DFT results

HSE06+BSE run on SrSc2O4 (Cmcm) finished: binding energy of the lowest direct exciton = 0.566 eV, refractive index at 589 nm with excitons = 2.064
HSE06+BSE run on Mg2ZnO3, (001) film, about 13 Å thick ({100} on the underlying cubic axes) finished: binding energy of the lowest direct exciton = 0.761 eV, energy of the lowest bright exciton = 3.415 eV